Computed values

CHCHC(O)CHCHC adsorbed on Mo(110) by RPBE//rev-vdW-DF2 (remark: the same calculation in rev-vdW-DF2 missed its lab check) → ΔE_form with CH₄, H₂O and H₂ gases as the energy reference 6.31 eV
O vacancy decorated with H and F near the interface of amorphous HfO₂ on amorphous InGaZn₄O₇, 0.6 Å into the a-InGaZn₄O₇ from interface 1 by hybrid DFT (HSE06) (remark: one site in one model; one charge is only metastable; this method missed its lab check) → E(+2/+1) − EV, with EV of amorphous InGaZn₄O₇ 5.49 eV
gas-phase reaction BMe2(nBu) → BHMe2 + C4H8, C4H8: 1-butene by transition-state theory on ωB97M(2)//PBE0-D3(BJ) (remark: not checked against measurements) → log10(k∞/s⁻¹) at 200 °C -2.9, log10(k∞/s⁻¹) at 300 °C -0.2, log10(k∞/s⁻¹) at 400 °C 1.8
reaction RuCp2* + H* → Ru(Cp)* + CpH* on Ru/Si-terminated CsCl-type RuSi(110) by harmonic transition-state theory on rev-vdW-DF2 (remark: this method missed its lab check on barriers; the path may rise further; only an estimate, as no saddle converged) → log10 of the forward rate constant in site⁻¹ s⁻¹ at 200 °C and unit coverages 10.8, log10 of the forward rate constant in site⁻¹ s⁻¹ at 300 °C and unit coverages 11.0, log10 of the forward rate constant in site⁻¹ s⁻¹ at 400 °C and unit coverages 11.1, 300 °C reverse rate constant per site at unit coverages, log10(k/s⁻¹) 2.5
amorphous SiO₂ with 4.1 OH/nm², PH3 adsorbed, slab cell with a surface area of 1.45 nm² by r2SCAN+rVV10 (remark: one patch of a glass that a learned potential made; the slab has a lower form) → supercell dipole moment change due to adsorption, positive when the positive end points to the vacuum 0.03 e Å, ΔE_ZPE of adsorption 0.06 eV, harmonic adsorption entropy at 250 °C and 1 bar -121 J/(mol K)
amorphous phase of InGaZnO₄ (3 K/ps quench), Ga atom (bonded to 4 O; 3.96 Å from the defect) at an O vacancy (charge 0; the missing O was bonded to 3 In and 1 Zn; nearest metals Zn at 1.7 Å, In at 1.8 Å, In at 2.6 Å, In at 3.1 Å and In at 3.3 Å) by DFT (r2SCAN) (remark: such values missed their lab check; a learned potential made the glass) → C_Q(⁷¹Ga) -14.1 MHz, asymmetry parameter of the nuclear quadrupole interaction 0.74
Al(CH₃)I₂* on γ-TiAl(110) with Al termination by detailed balance with unit sticking on RPBE//rev-vdW-DF2 (remark: the same calculation in rev-vdW-DF2 missed its lab check on binding energies; some starts fell apart, so it may be short-lived) → log10 of the desorption rate constant in s⁻¹ at 200 °C 7.6, log10 of the desorption rate constant in s⁻¹ at 300 °C 9.2, log10 of the desorption rate constant in s⁻¹ at 400 °C 10.4
antipolar orthorhombic (Pbca) HfO2 with Ce on 3.12% of the cation sites, stress-free, one quasi-random Hf31CeO64 cell by DFT (LDA) → shortest pseudocubic lattice parameter 4.965 Å, length of the middle pseudocubic axis 5.015 Å, pseudocubic long-axis length 5.186 Å